Task: estimate the r2SCAN+rVV10 result for a 6-atom Cu cluster on bare monoclinic WO3(001) (lowest heaped or upright form).
Answer: shortest Cu-Cu distance within the cluster 2.24 Å, shortest distance to a surface O atom 1.86 Å, net Bader charge on the cluster 1.70 e, net Hirshfeld spin moment on the cluster 0.0 μB and adhesion energy against the free cluster frozen in this shape (positive if bound) 7.54 eV